Simulation summary

Cd2Hg2STe3 (11-20) surface (space group R3m, #160), 4.5 Å film / HSE06 (remark: doubtful: it includes the strain energy of another functional's geometry) / surface energy per unit area: 0.11 J/m^2
S2TeZn3 (010) surface (space group Imm2, #44), 11.9 Å film / HSEsol / theoretical smallest direct gap: 2.176 eV
Ge2V2Zr (space group P4/mbm, #127) / r²SCAN / density of states within about 0.4 eV of the Fermi energy: 0.579 states/eV per atom
Rh4Si3Sr (space group P4/mmm, #123), neutral Si(Rh), 32-atom cell / rev-vdW-DF2 / density of states within about 0.4 eV of the Fermi energy: 0.377 states/eV per atom
BaCu2Sb2 (space group P4/nmm, #129) / HSE06 / density of states within about 0.4 eV of the Fermi energy: 0.262 states/eV per atom
Sc4BBrCl4 (space group C2/m) / PBEsol / theoretical band gap Eg: 0.00 eV
gallium orthoniobate (GaNbO4) (space group I4_1md, #109) / r2SCAN+rVV10 / me*: 1.15 m0
Nb4AgSnC2 (space group P-6m2), (11-20) surface, 7.9 Å film / r2SCAN+D3(BJ) / surface energy per unit area: 2.51 J/m^2
AgGeSeS2 (space group C2/m), sheet, 2 layers / rVV10 / theoretical band gap Eg: 0.00 eV
cubic dititanium carbide, Y(Ti), 1 in 32 / mBEEF (remark: doubtful: it includes the strain energy of another functional's geometry) / substitution energy E_sub: 1.66 eV
C4V3Zr (space group R-3m, #166), neutral Vac(C) (next to 3 V and 3 Zr), 32-atom cell, from the pure elements / HSE06 (remark: doubtful: it includes the strain energy of another functional's geometry) / defect formation enthalpy ΔHf: 0.28 eV
Hf2O8SiTi (space group I-4m2, #119), Bi(Ti), 1 in 4 / r²SCAN / total magnetization of the cell: 1 μ_B / maximum local spin moment: 0.331 μ_B